Computed values

compound	space group	system	functional	remark	lowest stable charge [e]
HfZrO$_{4}$	P$\bar{1}$	point defect Co$_{\mathrm{i}}$, atomically ordered alloy	r2SCAN with HSE06 band edges	a lower state may be missing; a further charge may be stable	-1
2H-MoSe$_{2}$	-	point defect Sr$_{\mathrm{Mo}}$	DD-RSH-CAM	a further charge may be stable; a charge may not be stable	-2
rhombohedral LaAlO$_{3}$	-	point defect W$_{\mathrm{i}}$	DD-RSH-CAM	a lower state may be missing; a charge may not be stable; this method missed its lab check	-2
CaF2	Fm-3m	interstitial Cr	DFT-HSE06	a lower state may be missing; a charge may not be stable; a further charge may be stable; this method missed its lab check	-4
zircon-type ZrSiO$_{4}$	-	point defect Pd$_{\mathrm{i}}$	r2SCAN with HSE06 band edges	a further charge may be stable; a lower state may be missing; a charge may not be stable; the carriers may be the host's own	-3
rhombohedral Sb2Te3	R-3m	Nb on Sb's site	r2SCAN+rVV10 with HSE06 band edges	a further charge may be stable; this method missed its lab check	0.00
alpha-quartz GeO$_{2}$	P3$_{1}$21	point defect Mn$_{\mathrm{Ge}}$	DD-RSH-CAM	this method missed its lab check	-2
zinc-blende BAs	-	point defect K$_{\mathrm{B}}$	DD-RSH-CAM	-	-2
Si$_{2}$CN$_{4}$	Aea2	point defect W$_{\mathrm{Si}}$	DFT-HSE06	a charge may not be stable; the carriers may be the host's own	-4
tetragonal ZrO$_{2}$	-	point defect C$_{\mathrm{i}}$	DD-RSH-CAM	a lower state may be missing; a further charge may be stable; this method missed its lab check	-2
Al$_{7}$BN$_{8}$	Cm	point defect Mn$_{\mathrm{i}}$, atomically ordered alloy	DD-RSH-CAM	a lower state may be missing; a further charge may be stable; the carriers may be the host's own; a charge may not be stable; this method missed its lab check	-3
orthorhombic Sb$_{2}$Se$_{3}$	-	point defect Gd$_{\mathrm{Sb}}$, substitutional on Wyckoff letter c (multiplicity 4), selenium coordination number 6, mean neighbour distance 2.95 Å	r2SCAN+rVV10 with HSE06 band edges	a charge may not be stable; the carriers may be the host's own	-2
ScAl7N8	Cm	Au on Al's site, an ordered alloy, on the 2a site with 4 N neighbours at a mean 1.91 Å	r2SCAN with HSE06 band edges	-	-2
rhombohedral Bi$_{2}$Te$_{3}$	R$\bar{3}$m	point defect N$_{\mathrm{i}}$	DFT-HSE06	a lower state may be missing; a further charge may be stable; this method missed its lab check	-1
GaAl$_{7}$N$_{8}$	Cm	point defect P$_{\mathrm{Ga}}$, atomically ordered alloy	DFT-HSE06	-	-2
CuAu-ordered GaAlAs$_{2}$	-	point defect Fe$_{\mathrm{i}}$, atomically ordered alloy	r2SCAN with HSE06 band edges	a lower state may be missing	0.00